- amorphous In-Ga-Zn oxide (In:Ga:Zn = 3:1:1), Zn atom (neighbours O at 1.93, 2.02 and 2.06 Å; H at 1.63 Å; nearest metal Zn at 3.20 Å; 1.63 Å from the defect) at an O vacancy holding one H (charge -1; as H on metal; the missing O was bonded to 2 In and 2 Zn; nearest metals Zn at 1.7 Å, In at 1.9 Å, Zn at 2.2 Å, In at 2.4 Å and Zn at 3.3 Å): LAK ΔSCF on r2SCAN geometries (remark: not checked against measurements; a learned potential made the glass; it may ionize in a larger cell; metals trap two of the electrons, and in HSE06 such forms are almost never as stable as charge +1; without the cell's charged background, about 0.2 eV higher per unit of positive charge) core-level Zn 2p binding-energy shift (relative to its element's mean in the defect-free film) 0.14 eV
- Ga-Zn-O in the amorphous phase (Ga:Zn at. ratio 2:1), Zn atom (with a share of the trapped electrons; neighbours O at 1.98, 2.05 and 2.15 Å; nearest metal Zn at 2.45 Å; 4.13 Å from the defect) at interstitial H (charge -1; as a hydroxyl; nearest metals Zn at 2.3 Å, Ga at 2.4 Å, Ga at 2.5 Å, Zn at 2.6 Å and Ga at 3.3 Å): HSE06 ΔSCF on r2SCAN geometries (remark: not checked against measurements; a learned potential made the glass; it may ionize in a larger cell; metals trap two of the electrons; without the cell's charged background, about 0.2 eV higher per unit of positive charge) core-level Zn 2p binding-energy shift (relative to its element's mean in the defect-free film) -0.55 eV
- amorphous Ga-Zn oxide (Ga:Zn = 1:1), Zn atom (with a share of the trapped electrons; neighbours O at 1.90 and 2.09 Å; nearest metal Zn at 2.62 Å; 1.56 Å from the defect) at an O vacancy (charge 0; the missing O was bonded to 1 Ga and 3 Zn; nearest metals Zn at 1.6 Å, Zn at 1.6 Å, Zn at 1.9 Å, Ga at 2.2 Å and Ga at 3.2 Å): HSE06 ΔSCF on r2SCAN geometries (remark: not checked against measurements; a learned potential made the glass) core-level Zn 2p binding-energy shift (relative to its element's mean in the defect-free film) 0.52 eV
- amorphous mixed oxide of indium, gallium and zinc in the atomic proportions 1:3:6, Zn atom (with a share of the trapped electrons; neighbours O at 1.97, 2.06 and 2.17 Å; nearest metal Zn at 2.51 Å; 3.75 Å from the defect) at interstitial H (charge -1; as a hydroxyl; nearest metals Zn at 2.3 Å, Zn at 2.3 Å, Zn at 2.6 Å, Zn at 2.7 Å and In at 2.8 Å): r2SCAN ΔSCF (remark: not checked against measurements; a learned potential made the glass; metals trap two of the electrons, and in HSE06 such forms are almost never as stable as charge +1; without the cell's charged background, about 0.2 eV higher per unit of positive charge) core-level Zn 2p binding-energy shift (relative to its element's mean in the defect-free film) 0.31 eV
- Ga-Zn-O in the amorphous phase (Ga:Zn at. ratio 5:1), Zn atom (neighbours O at 1.89, 1.96, 2.00 and 2.08 Å; nearest metal Ga at 2.83 Å), no defects, quench #8: r2SCAN ΔSCF (remark: not checked against measurements; a learned potential made the glass) core-level Zn 2p binding-energy shift (relative to its element's mean in the defect-free film) 0.34 eV
- amorphous mixed oxide of indium, gallium and zinc in the atomic proportions 5:1:6, Zn atom (with a share of the trapped electrons; neighbours O at 1.96, 2.04 and 2.07 Å; nearest metal Zn at 2.36 Å; 3.18 Å from the defect) at interstitial H (charge -1; as a hydroxyl; nearest metals Zn at 2.3 Å, In at 2.5 Å, Ga at 2.8 Å, In at 3.0 Å and Zn at 3.2 Å): r2SCAN ΔSCF (remark: not checked against measurements; a learned potential made the glass; it may ionize in a larger cell; metals trap two of the electrons, and in HSE06 such forms are almost never as stable as charge +1; includes a lasting rearrangement of the glass; without the cell's charged background, about 0.2 eV higher per unit of positive charge) core-level Zn 2p binding-energy shift (relative to its element's mean in the defect-free film) -0.12 eV
- amorphous mixed oxide of indium, gallium and zinc in the atomic proportions 1:1:2, Zn atom (neighbours O at 1.91, 1.97, 1.98 and 2.06 Å; nearest metal Zn at 2.89 Å), no defects, quench #7: LAK ΔSCF on r2SCAN geometries (remark: not checked against measurements; a learned potential made the glass) core-level Zn 2p binding-energy shift (relative to its element's mean in the defect-free film) -0.38 eV
- amorphous mixed oxide of indium, gallium and zinc in the atomic proportions 2:1:3, Zn atom (neighbours O at 1.94, 2.01 and 2.03 Å; H at 1.55 Å; nearest metal In at 2.91 Å; 1.55 Å from the defect) at interstitial H (charge -1; as H on metal; nearest metals Zn at 1.5 Å, Zn at 1.8 Å, Zn at 1.9 Å, Zn at 2.9 Å and Zn at 3.4 Å): r2SCAN ΔSCF (remark: not checked against measurements; a learned potential made the glass; usually not the lowest form at this charge; includes a lasting rearrangement of the glass; without the cell's charged background, about 0.2 eV higher per unit of positive charge) core-level Zn 2p binding-energy shift (relative to its element's mean in the defect-free film) 0.01 eV